clean GaAs (110), reaction PH2C(CH3)3(g) → PHC(CH3)3* + H* (dissociative adsorption; PHC(CH3)3 goes to the As atom and H to the Ga atom) at two top atoms that face each other across a trough (bare Ga and bare As), 1.35 nm² simulation cell
functional: r²SCAN+rVV10
remark: not checked against measurements
energy of adsorption before reaction, with negative values for bound states: -1.22 eV
reaction energy relative to the separated reactants: -0.27 eV

abstraction ReF6(g) + SiCl3(g) → ReF5(g) + SiCl3F(g)
functional: ωB97X-D3(BJ)
ΔS_rxn at 298 K and 1 bar: 1.2 J/(mol K)
ZPE correction to ΔH_rxn: 4.3 kJ mol⁻¹

reaction Ru(acac)2(CO)2* + O* → Ru(acac)(CO)2* + CH3C(O)2CHC(CH3)O* on Ru(10-11), acac: acetylacetonate
functional: r²SCAN+rVV10//rev-vdW-DF2
remark: the same calculation in rev-vdW-DF2 missed its lab check; the saddle is only one stage's, and another may be higher; the barrier may be far too high, as the path may not begin at the reactant's lowest pose; DFT didn't follow the whole path
ΔE‡ from the separately adsorbed reactants: 2.10 eV

H3PO4 attack on a Ge(OH)2F-OSiH3 cluster representing oxidized SiGe with Ge–O bond rupture in aqueous medium, microsolvated by 3 extra waters, 1 mol/L etchant, associative route
functional: ωB97M-V/SMD//B3LYP-D4
remark: this method missed its lab check
free energy of intermediate 1 (adduct) at 25 °C with respect to the separated reactants: -7.4 kJ mol⁻¹